Simulation summary

When the Tb₂CTe (10-12) surface (P6₃/mmc) is calculated with r²SCAN, the specific surface energy is 0.94 J m⁻². We ran r²SCAN on Ga₂NiCa (Cmcm) and found that its phonon-limited resistivity at 300 K along the most conductive direction (r2SCAN, with any spin-orbit correction) is 13.03 μΩ-cm. When AlAgSc₂ (Fm-3m) is calculated with r²SCAN, the rms group velocity of electrons at the Fermi energy is 4.08 10⁵ m/s, the a-axis plasma energy ħω_p is 3.48 eV, the b-axis plasma energy ħω_p is 3.48 eV and the ω_p (E ∥ c) is 3.48 eV. We ran r²SCAN on Nb₂Si (I4/mcm) and found that its K_0 is 200 GPa.